DFT results

crystal & system & functional & remark & E$_B$(Hf 4f7/2) − E$_B$(substrate Hf 4f7/2) [eV] \\
\hline
hydroxylated (-111) surface of monoclinic HfO$_2$ with 2.3 terminal and 2.3 bridging OH groups per nm² & Hf atom (in C3H9HfO3; bonded to 3 O, and to 2 O of the surface) of the adsorbed product of the step O-H* + Hf(OMe)4 → O-Hf(OMe)3* + MeOH, coverage = 0.76/nm2 & HSE06 ΔSCF on r2SCAN+rVV10 geometries & its lab check passed, but had no case like this; the product may have lower forms; less sure for a transition metal in a compound & 0.02 \\